Bi₃Sb (space group R3m), +0.5% biaxial strain in the (0001) plane | PBEsol+D3(BJ) | lowest optical phonon at the zone centre (negative if imaginary) 58.35 cm⁻¹